Hf on Si's site near the interface of SiO2 on Si(001) (model 3), site in the amorphous SiO2 film, 1.7 Å off interface 2, CN = 4 (O)
functional: DFT (r2SCAN)
remark: one site in one model; shallow levels aren't counted
most stable charge state over the full Si bandgap: 0.00 e